Calculated properties

Q: What does B3LYP-D4/C-PCM with 12 explicit outer waters give for the water-solvated [Pb(C2H3O2)2(H2O)] complex (roughly square pyramidal, singlet, ligand bound by 4 carboxyl O; ligand, in any protonation state: acetate)?
A: The mean bond length from Pb to the ligand's carboxyl O is 2.617 Å, the mean bond length from Pb to water is 2.507 Å, the number of hydrogen bonds donated to the outer waters is 2 and the number of hydrogen bonds accepted from the outer waters is 5.